According to DFT-PBEsol, Ta10VMo (C2/m) (remark: without LO-TO splitting) has a highest optical phonon frequency at Γ of 220 cm-1.
At the DFT-r2SCAN level, tetragonal ordered Mg$_{0.25}$Zn$_{0.75}$O (P$\bar{4}$m2) shows a lattice constant a of 3.232 Å, a c-axis lattice parameter of 9.065 Å, a mass density of 4.989 g/cc and an average nearest-neighbor distance ⟨d$_{NN}$⟩ of 1.970 Å.
At the DFT (LDA) level, orthorhombic perovskite potassium metaniobate (biaxially strained by +2.4% in the (001) plane) shows a theoretical minimum direct energy gap of 2.817 eV.
According to DFT-PBEsol, Li2Sr2PAs (P-6m2) has a lowest optical-branch frequency at the BZ center (negative for an imaginary mode) of 92.52 cm-1, a mean clamped-ion dielectric constant of 8.693 and a n$_{avg}$ (long-wavelength limit, mean over directions) of 2.949.